| Crystal | Case | Functional | Remark | Log10 of an upper bound on the high-pressure rate constant in s⁻¹ (200 °C) | Log10 of an upper bound on the high-pressure rate constant in s⁻¹ (300 °C) | Log10 of an upper bound on the high-pressure rate constant in s⁻¹ (400 °C) |
|---|---|---|---|---|---|---|
| gas-phase reaction PbMe4 → PbMe3 + Me | - | a collision-limit estimate on ωB97M(2)//PBE0-D3(BJ) | not checked against measurements | -8.4 | -3.6 | -0.3 |
| gas-phase reaction GeH3(iPr) → GeH3 + iPr | - | a collision-limit estimate on PBE0-D3(BJ) | not checked against measurements | -12.4 | -6.9 | -3.1 |
| gas-phase reaction AsH2Ph → AsH2 + Ph | - | a collision-limit estimate on ωB97M(2)//PBE0-D3(BJ) | not checked against measurements | -16.4 | -10.4 | -6.1 |
| gas-phase reaction Cr(CO)5(NCMe) → Cr(CO)4(NCMe) + CO | NCMe: acetonitrile | a collision-limit estimate on PBE0-D3(BJ) | not checked against measurements | 1.0 | 4.2 | 6.4 |